Calculated properties

crystal; space group; case; functional; work function [eV]; expt.
B2 GaRu (210) surface; -; -; r²SCAN+rVV10; 4.51; -
Pd₃Ca₂Li (20-25) surface; R-3m; -; r²SCAN; 2.91; -
Ga₂Pt₃La (30-31) surface; P6/mmm; -; r²SCAN; 4.00; -
D022 zirconium trialuminide (112) surface; -; -; r²SCAN; 3.89; ZrAl3 (phase not stated): work function = 3.31 eV (1400 K, approximate)
Hf4O; Cmce; (221) surface; r²SCAN+rVV10; 3.94; -
Co₆Ca₆IBr₂ (0001) surface; P-6m2; -; r²SCAN; 4.02; -
NiSc (221) surface; Pm-3m; no spin; r²SCAN+rVV10; 3.45; -
EuSr₃O₄ (201) surface; Cmmm; -; r²SCAN+rVV10; 2.26; -
YNi4In6; I-42m; (301) surface, no spin; r²SCAN; 4.14; -
Bi₂Sr₃O (110) surface; Cmcm; -; r²SCAN; 3.63; -
InTi₄N (100) surface; C2/m; -; r²SCAN; 3.47; -
Sn₂AgNi (0001) surface; P-3m1; no spin; r²SCAN+rVV10; 4.11; -